DFT results

| Formula | Symmetry | Functional | Remark | Total magnetic moment per atom [μB per atom] |
|---|---|---|---|---|
| AlHf4N3 | P6_3/mmc | r²SCAN | - | 0.00 |
| rock-salt barium sulfide | - | r²SCAN | - | 0.00 |
| Ag3Te4Ti | P-43m | r²SCAN+rVV10 | - | 0.00 |
| KCdAs | P4/nmm | r²SCAN+rVV10 | - | 0.00 |
| Au2MgS4Sn | P-42m | r²SCAN | - | 0.00 |
| MoO3Y | Pnma | HSE06 | - | 0.00 |
| Ti2CuGa | P4/mmm | r²SCAN | the magnetic order is undecided | 0.45 |
| B2Ru2Y | Fddd | r²SCAN | - | 0.00 |
| CoO5RuSr | P2_1/c | HSE06 | - | 0.00 |
| Cu7Zn16Zr6 | Fm-3m | r²SCAN | - | 0.00 |
| ZrNbP | Pnma | r²SCAN | - | 0.00 |
| C2Hf3O | C2/m | r²SCAN | - | 0.00 |